Computed values

Q: What does LDA give for a 2D slab of BiSbS3 (under an in-plane biaxial strain of +1.6%) (remark: doubtful)?
A: The valence band maximum below the vacuum level is 6.31 eV.

Task: estimate the HSE06 result for a 2D slab of butter of antimony.
Answer: valence band maximum below the vacuum level 7.70 eV

Q: What does LDA give for a 2D slab of tin(II) selenide?
A: The valence band maximum below the vacuum level is 4.77 eV.

Task: estimate the PBEsol+D3(BJ) result for a sheet of Bi2S3.
Answer: valence band maximum below the vacuum level 5.80 eV

Task: estimate the HSE06 result for a 2D slab of WSeTe (remark: doubtful).
Answer: valence band maximum below the vacuum level 5.67 eV

Task: estimate the r2SCAN result for a 2D slab of sodium hexachloroniobate.
Answer: valence band maximum below the vacuum level 8.02 eV

Q: What does PBE give for a 2D slab of PtSSe (remark: doubtful)?
A: The valence band maximum below the vacuum level is 6.35 eV.

Task: estimate the LDA result for a sheet of MoSe2 (-2% biaxial strain in its plane).
Answer: valence band maximum below the vacuum level 5.48 eV

Task: estimate the r2SCAN result for a sheet of BiSbSe3 (+4.8% biaxial strain in its plane) (remark: doubtful).
Answer: valence band maximum below the vacuum level 6.11 eV

Task: estimate the PBE result for a 2D slab of ordered WS1.5Se0.5 (remark: doubtful).
Answer: valence band maximum below the vacuum level 5.31 eV

Task: estimate the PBEsol result for a 2D slab of molybdenum ditelluride.
Answer: valence band maximum below the vacuum level 4.89 eV

Task: estimate the revPBE+D3 result for a 2D slab of boron nitride.
Answer: valence band maximum below the vacuum level 5.82 eV

Q: What does PBEsol give for a sheet of GaSe?
A: The valence band maximum below the vacuum level is 5.85 eV.

Q: What does MS2 give for a 2D slab of SnSSe (uniaxial strain ε_yy = +2.25%, y in-plane and ⊥ shortest lattice vector)?
A: The valence band maximum below the vacuum level is 6.35 eV.

Q: What does HSE06@PBE give for a 2D slab of ordered WS0.5Se1.5 (remark: doubtful)?
A: The valence band maximum below the vacuum level is 5.22 eV.

Q: What does PBEsol give for a sheet of CdPb3O4 (remark: doubtful)?
A: The valence band maximum below the vacuum level is 4.56 eV.